First-principles data

crystal & space group & theory & result \\
\hline
Co1 Ga2 La5 & Pbam, no. 55 & r2SCAN & number of 5d electrons per lanthanum atom in filled states 2.2; occupied La 5d band center relative to the Fermi level -1.37 eV; number of 4f electrons per lanthanum atom in filled states 0.2; occupied La 4f band center relative to the Fermi level -1.10 eV; number of 3d electrons per cobalt atom in filled states 7.9; occupied Co 3d band center relative to the Fermi level -1.76 eV \\
Ag3 C1 N3 O6 S1 & P-1, no. 2 & r2SCAN & number of 4d electrons per silver atom in filled states 9.9; occupied Ag 4d band centre relative to the VBM -2.25 eV; number of 2p electrons per carbon atom in filled states 2.1; occupied C 2p band centre relative to the VBM -4.98 eV; number of 2p electrons per nitrogen atom in filled states 2.4; occupied N 2p band centre relative to the VBM -6.89 eV \\
Ge1 Li1 & I4_1/amd, no. 141 & r2SCAN & number of 4s electrons per germanium atom in filled states 1.5; occupied Ge 4s band center relative to the Fermi level -8.32 eV; number of 4p electrons per germanium atom in filled states 3.1; occupied Ge 4p band center relative to the Fermi level -3.07 eV \\
La4 Ni3 Pt1 & Pmm2, no. 25 & r2SCAN & number of 5d electrons per platinum atom in filled states 8.9; occupied Pt 5d band center relative to the Fermi level -3.64 eV \\
Ba1 Cr4 La4 O15 Ti1 & C2/c, no. 15 & r2SCAN+U & number of 5p electrons per barium atom in filled states 5.8; occupied Ba 5p band centre relative to the VBM -11.10 eV; number of 5d electrons per lanthanum atom in filled states 1.1; occupied La 5d band centre relative to the VBM -3.56 eV; number of 4f electrons per lanthanum atom in filled states 0.2; occupied La 4f band centre relative to the VBM -2.59 eV \\
F6 Hg1 K1 Sc1 & P-31c, no. 163 & r2SCAN & number of 2p electrons per fluorine atom in filled states 5.7; occupied F 2p band centre relative to the VBM -1.83 eV \\
As1 In2 Pd8 & Immm, no. 71 & r2SCAN & number of 4s electrons per arsenic atom in filled states 1.6; occupied As 4s band center relative to the Fermi level -12.24 eV; number of 4p electrons per arsenic atom in filled states 3.4; occupied As 4p band center relative to the Fermi level -4.83 eV \\
Eu1 Ir1 Os1 Si2 & I-4m2, no. 119 & r2SCAN & number of 5d electrons per europium atom in filled states 1.9; occupied Eu 5d band center relative to the Fermi level -3.60 eV; number of 4f electrons per europium atom in filled states 6.7; occupied Eu 4f band center relative to the Fermi level -0.45 eV; number of 5d electrons per osmium atom in filled states 7.2; occupied Os 5d band center relative to the Fermi level -2.72 eV \\
Na1 O5 S3 U3 & P-62m, no. 189 & r2SCAN & number of 6d electrons per uranium atom in filled states 1.8; occupied U 6d band centre relative to the VBM -4.28 eV; number of 5f electrons per uranium atom in filled states 2.6; occupied U 5f band centre relative to the VBM -1.84 eV; number of 2p electrons per oxygen atom in filled states 4.5; occupied O 2p band centre relative to the VBM -3.83 eV \\
Ba2 H18 Mg7 & P-1, no. 2 & r2SCAN & number of 5p electrons per barium atom in filled states 6.0; occupied Ba 5p band centre relative to the VBM -11.44 eV; number of 1s electrons per hydrogen atom in filled states 1.7; occupied H 1s band centre relative to the VBM -1.77 eV \\
Sc4Co3Pd & P4/mmm & r2SCAN & number of 3d electrons per scandium atom in filled states 1.9; occupied Sc 3d band center relative to the Fermi level -1.85 eV; number of 3d electrons per cobalt atom in filled states 7.9; occupied Co 3d band center relative to the Fermi level -1.80 eV; number of 4d electrons per palladium atom in filled states 9.2; occupied Pd 4d band center relative to the Fermi level -3.85 eV \\
Br12 Ge5 Pb1 & C2/m, no. 12 & r2SCAN+rVV10 & number of 4p electrons per bromine atom in filled states 5.3; occupied Br 4p band centre relative to the VBM -2.28 eV \\